First-principles data

rVV10 gives monoclinic LaIBr (P2₁/m, No. 11) a lattice constant a of 7.187 Å, a lattice constant b of 4.241 Å, a lattice constant c of 7.308 Å, a density of 5.155 g/cm³, a mean distance to the nearest neighbour of 3.133 Å and a β of the conventional cell of 90.65 °.
DFT-PBEsol gives rhombohedral RbTmSe₂ (R3̄m, No. 166) a volume of 29.4 Å³/atom.
SevenNet-0+D3(BJ) (machine-learned potential) gives BeZn2SeTe2 (Imm2) a shear modulus (Hill average) of 14.94 GPa, a Young's modulus (Hill average) of 40.97 GPa, a Poisson's ratio (Hill average) of 0.371, a longitudinal speed of sound in a polycrystal of 3.643 km/s, a transverse speed of sound in a polycrystal of 1.649 km/s and an elastic Debye temperature of 192.2 K.
mBJ gives CrVF6 (R-3) a magnetic moment of 0.62 μB/atom.
evGW0@r2SCAN gives rhombohedral PbHg₂ZnTe₄ (R3m, No. 160) a calculated band gap of 0.78 eV.
PBEsol+SOC predicts that Pd6CoAl2 (Fmmm) (remark: not the ground state) has a density of states within about 0.2 eV of the Fermi level of 0.856 states/eV per atom, a largest spin moment on one atom of 1.778 μB and a largest orbital moment on one atom, in size of 0.193 μB.
DFT-PBEsol gives Hf8Ni4As3P (Cm) (+1.5% biaxial strain in the (001) plane) a density of states within about 0.4 eV of the Fermi level of 0.690 states/eV per atom, an energy relative to the unstrained cell of 6.732 meV/atom and a mean in-plane stress, positive in tension of 4.123 GPa.
HSEsol gives CaIrPb2 (Cmcm) (+2% biaxial strain in the (001) plane) a density of states within about 0.2 eV of the Fermi level of 0.403 states/eV per atom, an energy relative to the unstrained cell of 5.016 meV/atom and a mean in-plane stress, positive in tension of 1.826 GPa.
HSE06+BSE gives rhombohedral C₅N₄ (R3c, No. 161) ((112̄0) biaxial strain, ε_∥ = +3%, ε_⊥ = 0) a binding energy of the lowest direct exciton of 3.483 eV, an energy of the lowest bright exciton of 5.401 eV, an onset of strong absorption (10 per μm) of 5.286 eV, a reflectance at 589 nm of 5.789 % and a refractive index at 589 nm of 1.634.
r2SCAN+SOC predicts that orthorhombic V₂ZrTaW₄Si₄ (Amm2, No. 38) has a volume of 14.8 Å³/atom.
DFT-r2SCAN gives orthorhombic MgIr₂Sn₂ (Pmmn, No. 59) a density of states within about 0.2 eV of the Fermi level of 0.383 states/eV per atom, a shear modulus (Hill average) of 59.11 GPa, a Young's modulus (Hill average) of 155.6 GPa, an energy relative to the P-3m1 structure of -22.58 meV/atom, a Poisson's ratio (Hill average) of 0.316 and a longitudinal speed of sound in a polycrystal of 4.387 km/s.
vdW-DF-cx predicts that trigonal Ta₂Ni₁₂Si₇ (P3̄, No. 147) has a density of states within about 0.4 eV of the Fermi level of 0.580 states/eV per atom.
vdW-DF2 gives triclinic C₄H₁₀N₄S₂ (P1̄, No. 2) (4 GPa) (remark: doubtful) a hole mass (harmonic mean over directions) of 2.165 m_e.
DD-RSH-CAM predicts that Cs2ThCl6 (Fm-3m) has a calculated band gap of 8.65 eV.
r2SCAN+rVV10 predicts that hexagonal Zr₃Ru₃Ge₂Si (P6̄2m, No. 189) has a volume of 16.1 Å³/atom.
DFT-r2SCAN gives rhombohedral Ba₃Be₃As₂PH₃ (R3, No. 146) (+0.8% equibiaxial strain in (101̄0)) (remark: doubtful) an electron effective mass of 0.80 m_e.